Simulation summary

An O atom (neighbours Ga at 1.87 Å (which has 4 O), Ga at 1.97 Å (4 O), Zn at 2.05 Å (6 O), Zn at 2.06 Å (4 O)) in amorphous mixed oxide of indium, gallium and zinc in the atomic proportions 2:1:2 (defect-free, melt-quenched sample 3, broadened by 1 eV, energy scale aligned to the experimental peak of ZnO) was studied in LAK with a full core hole on r²SCAN geometries (remark: not checked against measurements; a learned potential made the glass), where its peak cross-section of the O K-edge absorption (1st of 3 peaks) equals 1.71 Mb, its peak cross-section of the O K-edge absorption (2nd of 3 peaks) equals 0.98 Mb and its peak cross-section of the O K-edge absorption (3rd of 3 peaks) equals 0.40 Mb.